Calculated properties

At the r²SCAN+rVV10 level, a free-standing (001) film of 6 cation layers cut from monoclinic (P21/c) ZrO2 (with 3 H2O taken up on each face per 27 Å² cell) (remark: not checked against measurements) shows an effective coordination number in cation layer 1 (counted from the surface, mean of both faces) of 7.1, an effective coordination number in cation layer 2 (counted from the surface, mean of both faces) of 6.7 and an effective coordination number in cation layer 3 (counted from the surface, mean of both faces) of 6.8.